| Crystal | Case | Theory | Remark | Decadic logarithm of the 200 °C rate coefficient in s⁻¹ | Decadic logarithm of the 300 °C rate coefficient in s⁻¹ | Decadic logarithm of the 400 °C rate coefficient in s⁻¹ |
|---|---|---|---|---|---|---|
| outward S diffusion at the Al-terminated (110) surface of γ-TiAl | indices of the four-atom cell, 1.5 S atoms/nm², from its most stable site up to 2.15 Å deep to that on the surface | r²SCAN+rVV10 + harmonic transition-state theory on rescaled rev-vdW-DF2 geometries and vibrations | not checked against measurements; the slab may have a lower magnetic state; metastable, as a structure with a displaced host atom lies lower; the saddle leads to a state with a displaced host atom | 2.7 | 4.6 | 5.9 |
| outward H diffusion at NiSi(010) (Ni/Si termination) | axes b < a < c, the most weakly bound atom of an adsorbed layer of 10.4 H atoms/nm² (6 per cell), with the others left on the surface, from its most stable site up to 2.15 Å deep to that on the surface, no tunneling | r²SCAN+rVV10 + harmonic transition-state theory on rescaled rev-vdW-DF2 geometries and vibrations | not checked against measurements | 10.4 | 10.9 | 11.2 |